solid Co(C8H8)(C5H5) (C8H8 has SMILES C1=CC=CC=CC=C1), crystal of discrete molecules packed in P21/c, 4 f.u. in the primitive cell; rev-vdW-DF2; ρ$_{calc}$: 1.585 g/cc; unit-cell length along the unique axis: 7.334 Å